First-principles data

According to r2SCAN, Ba3Sc4O9 (R-3, rhombohedral) has an E_form of -3.52 eV atom⁻¹. According to r2SCAN, a (100)-oriented NaGe surface (I41/a, tetragonal) has an electron work function of 2.56 eV. According to r2SCAN, MgAl2GeN4 (I-42m, tetragonal) has a shear elastic modulus of 109 GPa and a Young's modulus E of 275 GPa. According to r2SCAN+rVV10, TlErTe2 (R-3m, rhombohedral) (remark: 4f levels left out) has a calculated band gap of 0.75 eV.